DFT results

r2SCAN+rVV10//rev-vdW-DF2 run on CH3N(C)CH2CH2NC(ads) on CoAl(110) with Al/Co termination (remark: the same calculation in rev-vdW-DF2 missed its lab check; the slab's lower magnetic state isn't used) finished: E_form (ref. CH4(g), NH3(g), H2(g)) = 5.47 eV
r2SCAN+rVV10//rev-vdW-DF2 run on adlayer of atomic Sc on Sc/Si-terminated ScSi(010) (axes c < a < b), cell cross-section 1.16 nm^2 (remark: not checked against measurements; lies above a mixture of thinner and denser layers in rev-vdW-DF2; may include the slab's own magnetism) finished: ΔEf per adsorbate at 3.4 nm^-2 vs. Sc(s), mean = 0.69 eV
r2SCAN+rVV10 run on Al(NMe2)3 adsorbed on bare C54-TiSi2(001), intact molecule, surface coverage 0.64 nm^-2 (remark: the thin slab distorts; the surface is metastable, as it has a lower form) finished: adsorption-induced deformation energy of the surface = 0.64 eV, E_def(adsorbate) = 2.02 eV, adsorbate-surface interaction energy E_int at the adsorbed geometry = -5.75 eV, nonlocal dispersion contribution to the adsorption energy = -0.82 eV
PBE0-D3(BJ)//ωB97X-D3(BJ) run on the gas-phase dissociative electron attachment e⁻ + GeMe3(tBu) → GeMe2(tBu)⁻ + CH3 (remark: not checked against measurements) finished: thermochemical threshold Eth(0 K) = 2.12 eV
scalar-relativistic r2SCAN run on pair of neutral Br and Ir atoms in vacuum, lowest-energy electronic solution found, interaction potential in units of the bare nucleus–nucleus Coulomb energy (remark: not checked against measurements; lacks spin-orbit coupling, which matters here) finished: screening function χ at an internuclear separation of 1.1 Å = 0.00378, screening function χ at an internuclear separation of 1.2 Å = 0.00255, screening function χ at an internuclear separation of 1.3 Å = 0.00170, screening function χ at an internuclear separation of 1.4 Å = 0.00110, screening function χ at an internuclear separation of 1.5 Å = 0.000677, screening function χ at an internuclear separation of 1.6 Å = 0.000381
r2SCAN+rVV10//rev-vdW-DF2 run on reaction Ru(acac)* + O* → Ru(CH3C(O)CHC(CH2)O)* + OH* on Ru(0001), acac: acetylacetonate (remark: this method puts whole depositions too far uphill) finished: energy change of the surface reaction, each species adsorbed on its own = -0.10 eV
HSE06 on r2SCAN geometries run on amorphous form of In2O3, O atom (bonded to 4 In at 2.06 to 2.28 Å), quenched sample no. 4, free of defects (remark: such values missed their lab check; a learned potential made the glass) finished: ¹⁷O quadrupolar coupling constant C_Q = -2.69 MHz
PBEsol ΔSCF on r2SCAN geometries run on TiN(001)/a-Al2O3/TiN(001) stack with 5.2 extra O atoms per nm², added Al atom (bonded to 5 O at 1.84 to 2.02 Å and 1 N at 2.04 Å; 2.0 Å into the amorphous Al2O3 from the electrode's outer plane) at Al on Ti's site (2.0 Å into the amorphous Al2O3 from the electrode's outer plane) in a stack (remark: atoms' shifts narrowly missed their lab check; one small model of the interface; the stack has a lower, rebuilt form; includes a wider rearrangement of the stack; atoms move off their sites; the shift's zero is unsure by a few tenths of an eV; the frozen core made Al's shifts 12% off in test molecules) finished: Al 2p core-level shift (CLS) referenced to the average binding energy 3 to 5.5 Å from the metal in amorphous Al2O3 with the defect absent = -0.07 eV, frozen-orbital (initial-state) contribution to the Al 2p BE shift relative to the mean line of defect-free amorphous Al2O3 at 3–5.5 Å from the metal = 0.38 eV, core-hole screening contribution to the Al 2p binding energy shift, referenced to the average over sites 3–5.5 Å from the metal in defect-free a-Al2O3 = -0.45 eV